Calculated properties

- trigonal VAlC2 (P3m1): optB88-vdW density of states within about 0.2 eV of the Fermi level 0.333 states/eV per atom, mean Fermi velocity 3.160 10⁵ m/s
- monoclinic BiSbSe2Te (Cm): vdW-DF3-opt1 (remark: doubtful: the gap is so narrow that the bands may be inverted) electron effective mass 0.14 m_e
- orthorhombic Pt2IrZn (Cmmm), on the lattice of Pt2NiZn: HSE06 density of states within about 0.2 eV of the Fermi level 0.432 states/eV per atom, mean Fermi velocity 7.098 10⁵ m/s
- trigonal KInO2 (P-3m1): PET-MAD-S 1.6 (machine-learned potential) (remark: without LO-TO splitting) highest zone-center phonon 485 cm-1
- W3TaN4 (Pm): HISS+SOC theoretical band gap 0.00 eV
- tetragonal Ti2GaSb3 (P-4m2): r²SCAN volume 20.3 Å³/atom
- rhombohedral Cs3PS3 (R3m): HSE06 volume 35.5 Å³/atom
- orthorhombic YFeAl2 (Cmcm): optB86b-vdW magnetic moment 0.36 μB/atom
- hexagonal LaCuAs (P-6m2): r²SCAN resistivity at 300 K 93.8 μΩ cm
- monoclinic Na3TiCo2O6 (C2/m): SevenNet-0 (machine-learned potential) bulk modulus 88 GPa
- YAgCu (I4mm): PBEsol resistivity times mean free path, ρλ (mean over directions) 14.35 10⁻¹⁶ Ω m², resistivity times mean free path, ρλ (in the basal plane) 13.18 10⁻¹⁶ Ω m², resistivity times mean free path, ρλ (along c) 17.46 10⁻¹⁶ Ω m², Poisson's ratio (Hill average) 0.344, longitudinal speed of sound in a polycrystal 4.155 km/s, transverse speed of sound in a polycrystal 2.028 km/s
- rhombohedral ScYO3 (R-3): r²SCAN formation energy -3.86 eV/atom
- monoclinic BaSr4N2Te2 (C2/m): r²SCAN lowest optical phonon at the zone centre (negative if imaginary) 52.59 cm⁻¹
- Sc2MgO4 (R3m): HSE06 volume 12.2 Å³/atom
- orthorhombic CsPtH2 (Cmcm): HSE06 formation energy -0.38 eV/atom
- HfAg3S4 (P-43m): SCAN (remark: doubtful: it includes the strain energy of another functional's geometry) formation energy -0.61 eV/atom
- Ba3SeO6 (R-3): PBEsol shear modulus (Hill average) 25.23 GPa, Young's modulus (Hill average) 70.12 GPa, elastic constant C11 143.5 GPa, elastic constant C12 87.16 GPa, elastic constant C13 85.66 GPa, elastic constant C33 148.8 GPa
- orthorhombic TiNbGe4 (F222): PBEsol longitudinal speed of sound in a polycrystal 5.939 km/s, transverse speed of sound in a polycrystal 3.560 km/s, elastic Debye temperature 468.4 K
- trigonal TiZrTaS6 (P3m1): BEEF-vdW (remark: doubtful: it relaxed to a cell whose proportions differ from the given one's by over 8%) density of states within about 0.2 eV of the Fermi level 0.359 states/eV per atom
- tetragonal ordered Sc0.25In0.25Al0.5N (P-4m2), at 15 GPa: r²SCAN lattice constant a 3.201 Å, lattice constant c 9.127 Å, density 4.790 g/cm³, mean distance to the nearest neighbour 1.921 Å, shortest distance from In to its first shell of neighbours 2.094 Å, longest distance from In to its first shell of neighbours 2.094 Å
- ω-titanium, -2.4% uniaxial strain along [1-100]: r²SCAN lattice constant a 4.496 Å, lattice constant c 2.833 Å, density 4.730 g/cm³, mean distance to the nearest neighbour 2.652 Å, shortest distance from Ti to its first shell of neighbours 2.562 Å, longest distance from Ti to its first shell of neighbours 2.993 Å [observed: unstrained Ti (P63/mmc): density 4.5 g/cm³ (298 K); unstrained Ti (ω, hexagonal, P6/mmm): a = 4.625, c = 2.813 Å (298 K)]
- Ti2PdAl3 (R-3m): r²SCAN (remark: without LO-TO splitting) highest zone-center phonon 517 cm-1
- WMoGe4 (C2/m): r²SCAN density 10.49 g/cm³, mean distance to the nearest neighbour 2.667 Å, lattice constant a 8.834 Å, lattice constant b 3.321 Å, lattice constant c 6.642 Å, β of the conventional cell 112.1 °
- monoclinic TiGeP2O (Cc): HSE06 formation energy -0.77 eV/atom
- CoPt8 (I4/mmm), at 5 GPa: LDA (VWN) magnetic moment 0.42 μB/atom
- Hg3Zn4Te7 (I-4m2): PBEsol (remark: without LO-TO splitting) highest zone-center phonon 188 cm-1
- orthorhombic Nb3TiCN2 (Imm2): PET-MAD-S 1.6 (machine-learned potential) (remark: without LO-TO splitting) highest zone-center phonon 600 cm-1
- rhombohedral CaMgSe2 (R3m): HSE06 electron effective mass 0.70 m_e
- Cu2Au2Ag (C2/c): HSE06 theoretical band gap 0.00 eV
- NaTlSeS2 (Cc): PBEsol (remark: doubtful) static dielectric constant 19.9
- tetragonal CaZnPtGe2 (I-4m2): PET-OMAD-S (machine-learned potential) (remark: doubtful: the cell is unstable against strain in DFT) shear modulus (Hill average) 29.45 GPa, Young's modulus (Hill average) 79.62 GPa, elastic constant C11 135.4 GPa, elastic constant C12 42.78 GPa, elastic constant C13 78.30 GPa, elastic constant C33 154.2 GPa
- rhombohedral ordered Mg0.2Cd0.8S0.4Se0.6 (R3m): r²SCAN density 4.785 g/cm³, mean distance to the nearest neighbour 2.579 Å, lattice constant a 4.232 Å, lattice constant c 52.02 Å, mean distance from the Cd site to its 4 nearest neighbours 2.610 Å